DFT results

rev-vdW-DF2 gives the reaction MoCp(CO)2(NO)* → Mo(CO)2(NO)* + (Cp)* on Mo(111) (remark: it probably has a faster way to split) a Mo-C bond length in the transition state (breaking bond) of 3.21 Å, a rigid-slab imaginary frequency at the first-order saddle point, given as a positive number of 63 cm⁻¹, a net Bader charge of the adsorbate at the transition state of -2.89 e and a ZPE correction to Ea,fwd of -0.10 eV.